DFT results

| formula | symmetry | functional | result |
|---|---|---|---|
| Zn6O11B3H | R3c | r²SCAN + SOC | spin splitting ΔE_VB 4 meV; spin-splitting energy ΔE (CB) 0.00 meV |
| ZrAuZn2 | F-43m | r²SCAN | average Bader volume of Zr 14.0 Å^3; average Bader volume of Au 23.4 Å^3; average Bader volume of Zn 15.2 Å^3 |